## diamond-cubic Ge (No. 227), Mg substitutional, at the measured lattice, charge -1, spin 1/2, about Cs symmetry, nucleus: Ge with 3 Ge at 2.42 Å and 1 Mg at 2.57 Å, with the most spin
DFT-HSE06 results
remark: not fully relaxed; probably depends on the cell's size; sensitive to the k-mesh; the isotropic part lacks core polarization
principal HFCC A(⁷³Ge), smallest in magnitude: -5.63 MHz
⁷³Ge hyperfine principal value A2 (ordered by magnitude): -5.86 MHz
principal component of A(⁷³Ge) with the largest absolute value: -44.7 MHz

## zinc-blende GaP, Rh-for-Ga substitution, atoms exchanged with reservoirs of the pure elements
rev-vdW-DF2 with HSE06 band edges results
remark: not checked against measurements
defect formation enthalpy with the Fermi energy at midgap: 1.43 eV
favoured charge state with the Fermi energy at the middle of the band gap: 0.00 e

## the reaction AlH(CH3)2* → AlH(CH3)* + CH3* on Al/Ni-terminated NiAl(110) precovered with 3.7 (Cp) per nm², 1.64 nm² cell
harmonic transition-state theory on RPBE//rev-vdW-DF2 results
remark: the layer rearranges into a higher form than its reference, and a lower one may exist; the barrier may be far too high, as the path may not begin at the reactant's lowest pose
log10 of the forward rate coefficient in s⁻¹ at 200 °C: 1.2
log10 of the forward rate coefficient in s⁻¹ at 300 °C: 3.1
log10 of the forward rate coefficient in s⁻¹ at 400 °C: 4.4

## c-In2O3, N-for-O substitution, M_tot = 1 μ_B at q = 0, M_tot = 0 μ_B at q = -1
DFT-r2SCAN results
remark: this method missed its lab check
trap level Et − Ev (0/−): 1.28 eV
trap depth Ec − Et (0/−): 0.38 eV